[r2SCAN] Ta at the coincidence-site interface joining Mo(001) to TiN(001), substituting on the most open Mo site, one solute atom per 0.79 nm², matched at 8:9 surface cells, rotated by 45°, TiN strained by -0.7% and -0.7% (remark: not checked against measurements; an idealized interface, with no sites tried inside the TiN): solute segregation energy, referenced to a substitutional site in bulk Mo (negative values favour segregation) = -0.36 eV
[PBEsol] ruthenium at the coincidence-lattice interface of rhodium (111) with the titanium-terminated (111) face of TiN, one solute atom per 1.00 nm², matched at 16:13 surface cells, rotated by 13.9°, TiN strained by -0.4% and -0.4% (remark: the same calculation in r2SCAN missed its lab check; an idealized interface, with no sites tried inside the TiN; the conductor would break within itself first): Rice-Wang change in cleavage work per impurity atom (negative when embrittling), impurity left on the TiN side of the cleaved interface = 0.34 eV
[LC-ωPBE-D3(BJ)/SMD//B3LYP-D4] H2SO4-assisted hydrolysis of the Si–O bond in the SiO2 cluster model Si(OSiH3)F2-OSiH3 in aqueous solution, 3 further explicit waters, etchant at 1 mol/L, its parts already together, associative path (remark: this method missed its lab check): Gibbs free energy of the reactant complex relative to the separated reactants at 25 °C = 33.3 kJ mol⁻¹, ΔG‡(TS1) vs. separated reactants (Si–O formation, 25 °C) = 60.6 kJ mol⁻¹, free-energy difference at 25 °C (first intermediate, an adduct, minus separated reactants) = 48.4 kJ mol⁻¹, Gibbs free energy of TS2 (2 H transfers) relative to the separated reactants at 25 °C = 52.0 kJ mol⁻¹, G(INT2, adduct) − G(separated reactants) at 25 °C = 49.2 kJ mol⁻¹, Gibbs free energy change from the isolated reactants to transition state 3 (silicon–oxygen bond scission) at 25 °C = 63.0 kJ mol⁻¹
[HSE06+D3(BJ)//r²SCAN+rVV10] single Al adatom on Si(111), with one CH3 on each top Si atom, unreacted with the surface (remark: the same calculation in r2SCAN+rVV10 missed its lab check): −E_ads, relative to the free atom (positive for stable adsorption) = 0.35 eV
[HSE06] missing O atom with H added, near the boundary of amorphous Al2O3 on amorphous InGaZnO4, 2.4 Å into the amorphous InGaZnO4 from interface 1 (remark: one site in one model; a metastable level; the glass itself may hold the carrier; the passivant doesn't stay bonded at the defect; its depth differs with its charge; this method missed its lab check): Fermi level above the amorphous InGaZnO4 VBM at which charge states +2 and +1 have equal formation energy = 0.74 eV
[ωB97M-V/SMD//B3LYP-D4] first transition state in the aqueous cleavage of the Si-O bond of SiF3-OSi(NH2)3 (a cluster model of silicon oxynitride) by HF with H3O⁺, 3 further explicit waters, etchant at 1 mol/L, its parts already together, associative path; at this point: Si-F forms and H transfer: Si(central)–O(leaving) Wiberg index = 0.77, central Si atomic charge (IAO) = 2.11 e, IAO charge on the leaving O = -1.01 e, Wiberg bond index (WBI) for the incipient Si–F bond = 0.11
[r²SCAN+rVV10] hydroxylated α-cristobalite SiO2(101) with 4.9 single silanols per nm², reaction O-Ta(NMe2)4* + H → O-Ta(NMe2)3* + HNMe2 (ligand's removal by a hydrogen atom; following O-H* + Ta(NMe2)5 → O-Ta(NMe2)4* + HNMe2; the grafted Ta is bonded to one O of the surface), 1.63 nm² cell: net charge of the reacting Ta atom from Bader analysis of the transition state = 2.57 e, net charge of the reacting N atom from Bader analysis of the transition state = -1.02 e, net charge of the reacting H atom from Bader analysis of the transition state = -0.11 e
[ωB97M-V//PBE0-D3(BJ)] gas-phase reaction Pt(CO)3(CNMe) → Pt(CO)3 + CNMe, CNMe: methyl isocyanide (remark: not checked against measurements): BDE_298 = 62.6 kJ mol⁻¹, reaction Gibbs free energy at 298 K and 1 bar = 21 kJ mol⁻¹, reaction Gibbs free energy at 500 K and 1 bar = -10 kJ mol⁻¹, reaction Gibbs free energy at 700 K and 1 bar = -40 kJ mol⁻¹
[PBEsol] LuNiGa (Pnma), r2SCAN structure, axes b < a < c: resistivity–mean free path product for transport along a, constant-λ approximation = 12.3 ×10⁻¹⁶ Ω m², ρλ along the b axis at constant λ = 11.4 ×10⁻¹⁶ Ω m², product of bulk resistivity and electron mean free path for current along c, with constant mean free path = 23.0 ×10⁻¹⁶ Ω m², resistivity times electron mean free path (same λ for all states, from the directional mean of the conductivity) = 14.1 ×10⁻¹⁶ Ω m²
[B2GP-PLYP-D3(BJ)//ωB97X-D3(BJ)] gas-phase dissociative ionization e⁻ + Nb(OMe)3 → Nb(OMe)2 + OCH3⁺ (rearranged) + 2 e⁻ (remark: not checked against measurements): thermochemical reaction threshold ΔE(0 K) = 11.38 eV
[ωB97M-V//ωB97X-D3(BJ)] bond cleavage in gaseous IrCl(PF3)⁻ yielding Ir(PF3)⁻ and a neutral Cl atom (remark: not checked against measurements; unsure, as CCSD(T) disagrees; includes a large, rough spin-orbit shift; a ground state's spin is unsure): 0 K dissociation energy = 5.84 eV
[ωB97X-D3(BJ)] reactant complex of the gas-phase reaction Mo(cyclo[CH2CHCHCHCHCHCH])(CO)2 + SiF(OH)(OSiH3)2 → MoH(cyclo[CH2CHCHCHCHCHCH])(OSiF(OSiH3)2)(CO)2, singlet; second reactant: a molecular model of a silanol beside a fluoride; surface modeled: silica: ΔS with respect to the free reactants at 298 K and 1 bar = -223.2 J/(mol K), sum of Hirshfeld charges on the atoms of the first reactant = -0.07 e